Computed values

r2SCAN predicts that thomsenolite (NaCaAlF6·H2O) has a conduction-band density-of-states effective mass of 0.55 m_e, an effective conduction band density of states (300 K) of 1e+19 cm^-3, an energy offset of the second conduction band from the first of 0.39 eV, a hole effective mass of 21 m_e, a hole density-of-states effective mass of 14 m_e and an effective DOS N_v (T = 300 K) of 1.3e+21 cm^-3.
r2SCAN predicts that Rb2TcF6 in P-3m1 has a conduction-band density-of-states effective mass of 25 m_e, an effective conduction band density of states (300 K) of 3.2e+21 cm^-3, an E(next same-spin CB) − E(lowest CB) of 0.00 eV, a hole effective mass of 32 m_e, a hole density-of-states effective mass of 27 m_e and an effective DOS N_v (T = 300 K) of 3.5e+21 cm^-3.
r2SCAN gives Ba5Zr2N6 in C2/c a conduction-band density-of-states effective mass of 0.62 m_e, an effective conduction band density of states (300 K) of 1.2e+19 cm^-3, an energy offset of the second conduction band from the first of 0.35 eV, a hole effective mass of 7.8 m_e, a hole density-of-states effective mass of 7.0 m_e and an effective DOS N_v (T = 300 K) of 4.7e+20 cm^-3.
r2SCAN+U gives Ti4O3F9 in C2 a conduction-band density-of-states effective mass of 1.9 m_e, an effective conduction band density of states (300 K) of 6.4e+19 cm^-3, an E(next same-spin CB) − E(lowest CB) of 0.00 eV, an absolute energy difference between the majority- and minority-spin conduction band edges of 0.27 eV, a hole effective mass of 3.4 m_e and a hole density-of-states effective mass of 2.6 m_e.
r2SCAN gives KMg3Pd(AsO4)3 in C2/c a conduction-band density-of-states effective mass of 13 m_e, an effective conduction band density of states (300 K) of 1.2e+21 cm^-3, an energy offset of the second conduction band from the first of 0.00 eV, a hole effective mass of 1.8 m_e, a hole density-of-states effective mass of 5.2 m_e and an effective DOS N_v (T = 300 K) of 3e+20 cm^-3.
r2SCAN+rVV10 gives Cs2TmNpSe4 in P2/m a conduction-band density-of-states effective mass of 0.57 m_e, an effective conduction band density of states (300 K) of 1.1e+19 cm^-3, an E(next same-spin CB) − E(lowest CB) of 0.00 eV, an absolute energy difference between the majority- and minority-spin conduction band edges of 0.21 eV, a hole effective mass of 0.85 m_e and a hole density-of-states effective mass of 1.5 m_e.
r2SCAN+rVV10 gives C15H17Cl2NO2 in P-1 a conduction-band density-of-states effective mass of 13 m_e, an effective conduction band density of states (300 K) of 1.2e+21 cm^-3, an energy offset of the second conduction band from the first of 0.03 eV, a hole effective mass of 7.8 m_e, a hole density-of-states effective mass of 9.2 m_e and an effective DOS N_v (T = 300 K) of 7e+20 cm^-3.
r2SCAN predicts that NaLi2GdBi2 in P-3m1 has a conduction-band density-of-states effective mass of 1.1 m_e, an effective conduction band density of states (300 K) of 3e+19 cm^-3, an E(next same-spin CB) − E(lowest CB) of 0.00 eV, a hole effective mass of 0.29 m_e, a hole density-of-states effective mass of 0.61 m_e and an effective DOS N_v (T = 300 K) of 1.2e+19 cm^-3.
r2SCAN+rVV10 gives C4H7NO6P2S2 in P-1 a conduction-band density-of-states effective mass of 6.3 m_e, an effective conduction band density of states (300 K) of 4e+20 cm^-3, an energy offset of the second conduction band from the first of 0.13 eV, a hole effective mass of 6.7 m_e, a hole density-of-states effective mass of 5.2 m_e and an effective DOS N_v (T = 300 K) of 3e+20 cm^-3.
r2SCAN predicts that Ra2Cu2US5 in C2/m has a conduction-band density-of-states effective mass of 8.3 m_e, an effective conduction band density of states (300 K) of 6e+20 cm^-3, an E(next same-spin CB) − E(lowest CB) of 0.13 eV, a hole effective mass of 2.5 m_e, a hole density-of-states effective mass of 3.3 m_e and an effective DOS N_v (T = 300 K) of 1.5e+20 cm^-3.
r2SCAN+rVV10 predicts that C24H27NO6 in P1 has a conduction-band density-of-states effective mass of 7.5 m_e, an effective conduction band density of states (300 K) of 5.2e+20 cm^-3, an energy offset of the second conduction band from the first of 0.66 eV, a hole effective mass of 4.0 m_e, a hole density-of-states effective mass of 5.8 m_e and an effective DOS N_v (T = 300 K) of 3.5e+20 cm^-3.
r2SCAN+rVV10 gives Cs3La2DySe6 in C2/m a conduction-band density-of-states effective mass of 1.3 m_e, an effective conduction band density of states (300 K) of 3.6e+19 cm^-3, an energy offset of the second conduction band from the first of 0.31 eV, a hole effective mass of 1.0 m_e, a hole density-of-states effective mass of 1.9 m_e and an effective DOS N_v (T = 300 K) of 6.7e+19 cm^-3.
r2SCAN predicts that Ra2YbNbO6 in Fm-3m has a conduction-band density-of-states effective mass of 7.6 m_e, an effective conduction band density of states (300 K) of 5.3e+20 cm^-3, an E(next same-spin CB) − E(lowest CB) of 2.30 eV, an absolute energy difference between the majority- and minority-spin conduction band edges of 2.26 eV, a hole effective mass of 2.8 m_e and a hole density-of-states effective mass of 3.0 m_e.
r2SCAN+rVV10 predicts that AlSb2Se2Cl4 in P-1 has a conduction-band density-of-states effective mass of 1.9 m_e, an effective conduction band density of states (300 K) of 6.5e+19 cm^-3, an energy offset of the second conduction band from the first of 0.24 eV, a hole effective mass of 0.90 m_e, a hole density-of-states effective mass of 4.4 m_e and an effective DOS N_v (T = 300 K) of 2.3e+20 cm^-3.
r2SCAN+rVV10 predicts that FrNbCl6 in C2/c has a conduction-band density-of-states effective mass of 6.0 m_e, an effective conduction band density of states (300 K) of 3.7e+20 cm^-3, an energy offset of the second conduction band from the first of 0.00 eV, a hole effective mass of 8.8 m_e, a hole density-of-states effective mass of 13 m_e and an effective DOS N_v (T = 300 K) of 1.1e+21 cm^-3.
r2SCAN+U gives La2NiOsO6 in R-3 a conduction-band density-of-states effective mass of 2.7 m_e, an effective conduction band density of states (300 K) of 1.1e+20 cm^-3, an E(next same-spin CB) − E(lowest CB) of 0.23 eV, an absolute energy difference between the majority- and minority-spin conduction band edges of 1.15 eV, a hole effective mass of 5.4 m_e and a hole density-of-states effective mass of 7.9 m_e.
r2SCAN+rVV10 predicts that C3H5N13O2 in C2/c has a conduction-band density-of-states effective mass of 6.9 m_e, an effective conduction band density of states (300 K) of 4.5e+20 cm^-3, an energy offset of the second conduction band from the first of 0.00 eV, a hole effective mass of 2.4 m_e, a hole density-of-states effective mass of 2.7 m_e and an effective DOS N_v (T = 300 K) of 1.1e+20 cm^-3.
r2SCAN gives K2Pb(BO3)2 in R-3m a conduction-band density-of-states effective mass of 0.41 m_e, an effective conduction band density of states (300 K) of 6.6e+18 cm^-3, an energy offset of the second conduction band from the first of 4.36 eV, a hole effective mass of 1.7 m_e, a hole density-of-states effective mass of 2.6 m_e and an effective DOS N_v (T = 300 K) of 1.1e+20 cm^-3.
r2SCAN gives zircon-type YAsO4 a conduction-band density-of-states effective mass of 0.49 m_e, an effective conduction band density of states (300 K) of 8.6e+18 cm^-3, an energy offset of the second conduction band from the first of 1.82 eV, a hole effective mass of 3.2 m_e, a hole density-of-states effective mass of 5.1 m_e and an effective DOS N_v (T = 300 K) of 2.9e+20 cm^-3.
r2SCAN gives LaBi3Ti3O12 in Pc a conduction-band density-of-states effective mass of 1.4 m_e, an effective conduction band density of states (300 K) of 4.1e+19 cm^-3, an energy offset of the second conduction band from the first of 0.09 eV, a hole effective mass of 5.6 m_e, a hole density-of-states effective mass of 7.5 m_e and an effective DOS N_v (T = 300 K) of 5.1e+20 cm^-3.
r2SCAN gives Rb2Sb4O11 in C2/m a conduction-band density-of-states effective mass of 0.39 m_e, an effective conduction band density of states (300 K) of 6.2e+18 cm^-3, an energy offset of the second conduction band from the first of 1.53 eV, a hole effective mass of 14 m_e, a hole density-of-states effective mass of 15 m_e and an effective DOS N_v (T = 300 K) of 1.5e+21 cm^-3.
r2SCAN+U gives CrP3O9 in Cc a conduction-band density-of-states effective mass of 8.1 m_e, an effective conduction band density of states (300 K) of 5.8e+20 cm^-3, an E(next same-spin CB) − E(lowest CB) of 0.00 eV, an absolute energy difference between the majority- and minority-spin conduction band edges of 0.85 eV, a hole effective mass of 5.9 m_e and a hole density-of-states effective mass of 4.3 m_e.
r2SCAN+rVV10 gives Tl2CrS3 in C2/c a conduction-band density-of-states effective mass of 3.6 m_e, an effective conduction band density of states (300 K) of 1.7e+20 cm^-3, an E(next same-spin CB) − E(lowest CB) of 0.00 eV, a hole effective mass of 0.75 m_e, a hole density-of-states effective mass of 0.89 m_e and an effective DOS N_v (T = 300 K) of 2.1e+19 cm^-3.
r2SCAN gives Nd2Hf2O5S2 in I4/mmm a conduction-band density-of-states effective mass of 0.98 m_e, an effective conduction band density of states (300 K) of 2.4e+19 cm^-3, an energy offset of the second conduction band from the first of 0.45 eV, a hole effective mass of 0.71 m_e, a hole density-of-states effective mass of 2.5 m_e and an effective DOS N_v (T = 300 K) of 9.9e+19 cm^-3.
r2SCAN+rVV10 gives Tl3CrSb2Se6 in C2/m a conduction-band density-of-states effective mass of 0.61 m_e, an effective conduction band density of states (300 K) of 1.2e+19 cm^-3, an E(next same-spin CB) − E(lowest CB) of 0.22 eV, an absolute energy difference between the majority- and minority-spin conduction band edges of 0.24 eV, a hole effective mass of 0.33 m_e and a hole density-of-states effective mass of 0.30 m_e.
r2SCAN+rVV10 predicts that Cs2Tb2HfTe6 in C2/m has a conduction-band density-of-states effective mass of 0.89 m_e, an effective conduction band density of states (300 K) of 2.1e+19 cm^-3, an energy offset of the second conduction band from the first of 0.22 eV, a hole effective mass of 0.46 m_e, a hole density-of-states effective mass of 1.1 m_e and an effective DOS N_v (T = 300 K) of 3.1e+19 cm^-3.
r2SCAN gives rock-salt NaCl a conduction-band density-of-states effective mass of 0.41 m_e, an effective conduction band density of states (300 K) of 6.5e+18 cm^-3, a hole effective mass of 3.1 m_e, a hole density-of-states effective mass of 7.2 m_e, an effective DOS N_v (T = 300 K) of 4.8e+20 cm^-3 and an energy offset between the first and second valence bands of 0.00 eV.
r2SCAN gives YAgS2 in P3m1 a conduction-band density-of-states effective mass of 2.7 m_e, an effective conduction band density of states (300 K) of 1.1e+20 cm^-3, an energy offset of the second conduction band from the first of 1.55 eV, a hole effective mass of 1.1 m_e, a hole density-of-states effective mass of 4.4 m_e and an effective DOS N_v (T = 300 K) of 2.3e+20 cm^-3.
r2SCAN predicts that BaIn2ZrF8 in P2/m has a conduction-band density-of-states effective mass of 0.82 m_e, an effective conduction band density of states (300 K) of 1.9e+19 cm^-3, an energy offset of the second conduction band from the first of 0.92 eV, a hole effective mass of 1.6 m_e, a hole density-of-states effective mass of 1.9 m_e and an effective DOS N_v (T = 300 K) of 6.5e+19 cm^-3.
r2SCAN gives CaSiP2 in C2/c a conduction-band density-of-states effective mass of 0.48 m_e, an effective conduction band density of states (300 K) of 8.3e+18 cm^-3, an energy offset of the second conduction band from the first of 0.33 eV, a hole effective mass of 2.3 m_e, a hole density-of-states effective mass of 4.7 m_e and an effective DOS N_v (T = 300 K) of 2.5e+20 cm^-3.
r2SCAN+rVV10 predicts that Rb3UNp3Se8 in R-3m has a conduction-band density-of-states effective mass of 4.0 m_e, an effective conduction band density of states (300 K) of 2e+20 cm^-3, an E(next same-spin CB) − E(lowest CB) of 0.18 eV, a hole effective mass of 2.7 m_e, a hole density-of-states effective mass of 2.6 m_e and an effective DOS N_v (T = 300 K) of 1.1e+20 cm^-3.
r2SCAN+rVV10 gives TlTmSe2 in R-3m a conduction-band density-of-states effective mass of 2.6 m_e, an effective conduction band density of states (300 K) of 1e+20 cm^-3, an energy offset of the second conduction band from the first of 0.14 eV, a hole effective mass of 0.28 m_e, a hole density-of-states effective mass of 0.32 m_e and an effective DOS N_v (T = 300 K) of 4.5e+18 cm^-3.